Simulation summary

r²SCAN run on amorphous GaZnO_x (Ga/Zn = 1/1), O atom (bonded to 2 Ga and 1 Zn; 3.23 Å from the defect) at an O vacancy holding one H (charge +1; as H on metal; the missing O was bonded to 3 Ga; nearest metals Ga at 1.9 Å, Ga at 2.4 Å, Ga at 2.8 Å, Zn at 2.9 Å and Zn at 3.4 Å) (remark: not checked against measurements; a learned potential made the glass; without the cell's charged background, about 0.2 eV higher per unit of positive charge; with the core hole its sign may differ) finished: ΔEB(O 1s, initial state) with respect to the pristine-film O average = -0.59 eV, initial-state O 1s core-level shift (CLS) from the same atom's binding energy in the pristine structure = -0.06 eV
rev-vdW-DF2 run on SiHI2 adsorbed on Co/Si-terminated CoSi(100) precovered with 1.3 iPr-amd per nm², 1.56 nm² cell, iPr-amd: N,N'-diisopropylacetamidinate (remark: a bond is so stretched that an adsorbate may be little more than its pieces) finished: net QTAIM charge on the adsorbate = -0.48 e, adsorption-induced work function shift Δφ = 0.37 eV, highest harmonic vibrational frequency of the adsorbate = 1701 cm^-1